Computed values

clean (10-10) facet of wurtzite-phase ZnO, reaction N2H4 → NHNH2* + H* (dissociative adsorption), in-plane supercell area 1.34 nm² | r2SCAN+rVV10 | Bader atomic charge Q(Zn) of the reacting atom in the transition-state structure 1.27 e | Bader atomic charge Q(O) of the reacting atom in the transition-state structure -1.29 e | Bader atomic charge Q(N) of the reacting atom in the transition-state structure -0.84 e | Bader atomic charge Q(H) of the reacting atom in the transition-state structure 0.56 e